| Formula | System | Functional | Remark | Energy relative to bulk rutile (P42/mnm) [meV per cation] | ΔE_bulk of the parent crystal vs. rutile (P42/mnm) [meV per cation] |
|---|---|---|---|---|---|
| a free-standing (001) film of 6 cation layers cut from α-PbO2-type (Pbcn) TiO2 | indexed on a 4.5 × 5.5 × 4.9 Å cell, bare | one-shot HSE06 on r2SCAN+rVV10 orbitals and geometries | not checked against measurements; these methods wrongly put other TiO2 phases below rutile | 291.9 | -8.7 |